DD-r2SCANH with spin-orbit coupling predicts that orthorhombic perovskite SrZrO3 (Pnma) has a calculated energy band gap of 6.33 eV.